Ti$_{3}$O$_{3}$N$_{2}$ (space group Cmcm), Ti interstitial; r2SCAN with HSE06 band edges (remark: further charges may be stable); transition level below conduction band (+3/+2): 0.60 eV
Mn$_{3}$Co$_{4}$Ge (space group I4/mmm); r²SCAN; permittivity at 633 nm (ε1): 15
hexagonal perovskite Ba$_{3}$MgIr$_{2}$O$_{9}$; r²SCAN; field gradient Vzz (Ir): 20.2 ×10²¹ V/m²; field gradient's asymmetry (Ir): 0.04
ZnTi(BO$_{3}$)$_{2}$ (space group P2$_{1}$/c), Co dopant on a Zn site, at the defect's most favorable μ limit; r2SCAN with HSE06 band edges (remark: further charges may be stable; Its formation energy is below zero at every Fermi level, so either the crystal takes up this defect in bulk, or a competing phase that would limit it isn't listed); formation energy with Fermi level in mid gap: -0.18 eV
a-Ba$_{0.8}$Ge$_{0.2}$O$_{1.2}$ on top of GaSb; r²SCAN (remark: a learned potential made the glass; this method failed its lab check); insulator density: 5.059 g/cm³; insulator's optical permittivity: 3.299
Zn$_{0.625}$Ni$_{0.375}$O (space group P6$_{3}$mc), randomly mixed alloy; r²SCAN; net spin moment: 0.00 μB/atom
Np(HPO$_{3}$)$_{2}$ (space group P$\bar{3}$m1); r2SCAN+rVV10; other spins edge below the valence band top: 1.62 eV; other spins edge above the conduction band bottom: 0.41 eV
Ti3IrSe8 (space group R-3m); r2SCAN+rVV10; quadrupole coupling size (Ir): 296 MHz; highest NQR line (Ir): 148 MHz